Computed values

Crystal	Symmetry	Functional	Hole mass (along a) [m_e]	Hole mass (along b) [m_e]	Hole mass (along c) [m_e]
Zn3MnO4	Pmn21	r2SCAN+U	1.1	2.5	3.6